Calculations on CCH2CC(O)O* on Ir(100) with rev-vdW-DF2 yield a shortest C-Ir distance (adsorbate C, surface Ir) of 1.93 Å, a shortest O-Ir distance (adsorbate O, surface Ir) of 2.12 Å, a maximum C-C bond length within the adsorbate of 1.54 Å, an adsorbate C–H bond length of 1.10 Å and a longest intra-adsorbate C-O bond length of 1.42 Å.